* adsorbed Ru monomer at a type-B step (triangular microfacet) on Ni(111): RPBE (remark: the adatom is metastable, as it's lower once it enters or rearranges the surface) closest Ni contact distance at the base of the step 2.45 Å, q_Bader at the step foot 0.00 e, absolute Hirshfeld spin moment at the foot of the step 2.13 μB
* single ruthenium adatom on a pseudomorphic nickel monolayer on ruthenium (0001): GGA-PBEsol (remark: the adatom is metastable, as it's lower once it enters or rearranges the surface; it's partly embedded in the top layer; the added element's arrangement is assumed) d(ad–Ni), shortest, most stable site 2.23 Å, height above the topmost atom of the clean surface at the most stable adsorption site 0.36 Å, q_Bader at the most stable adsorption site -0.03 e, absolute Hirshfeld spin moment of the adatom at its most stable site 0.43 μB
* isolated Ni adatom on one pseudomorphic Ni layer grown on Co(0001): RPBE (remark: the added element's arrangement is assumed) d(ad–Ni), shortest, most stable site 2.34 Å, height above the topmost atom of the clean surface at the most stable adsorption site 1.82 Å, q_Bader at the most stable adsorption site 0.04 e, absolute Hirshfeld spin moment of the adatom at its most stable site 0.87 μB, energy cost of moving from the fcc to the hcp hollow -0.033 eV
* single copper adatom on Mo(110) whose surface layer is a quarter Ni: r2SCAN+rVV10 (remark: the program warned about an electronic state; the added element's arrangement is assumed) d(ad–Ni), shortest, most stable site 2.33 Å, height above the topmost atom of the clean surface at the most stable adsorption site 1.60 Å, q_Bader at the most stable adsorption site -0.25 e, absolute Hirshfeld spin moment of the adatom at its most stable site 0.00 μB
* isolated Co adatom on a pseudomorphic Ni monolayer on Cu(100): GGA-PBEsol (remark: the added element's arrangement is assumed) d(ad–Ni), shortest, most stable site 2.24 Å, height above the topmost atom of the clean surface at the most stable adsorption site 1.23 Å, q_Bader at the most stable adsorption site 0.12 e, absolute Hirshfeld spin moment of the adatom at its most stable site 2.12 μB
* a single Al adatom on bare NiSi(010), in the setting Pnma, whose b is the shortest axis: r2SCAN+rVV10 (remark: the thin slab distorts; the surface is metastable, as it has a lower form) d(ad–Ni), shortest, most stable site 2.40 Å, height above the topmost atom of the clean surface at the most stable adsorption site 0.92 Å, q_Bader at the most stable adsorption site 1.55 e, absolute Hirshfeld spin moment of the adatom at its most stable site 0.00 μB
* single Rh adatom on uncoated NiAl(110): r2SCAN+rVV10 d(ad–Ni), shortest, most stable site 2.37 Å, height above the topmost atom of the clean surface at the most stable adsorption site 1.47 Å, q_Bader at the most stable adsorption site -1.14 e, absolute Hirshfeld spin moment of the adatom at its most stable site 0.46 μB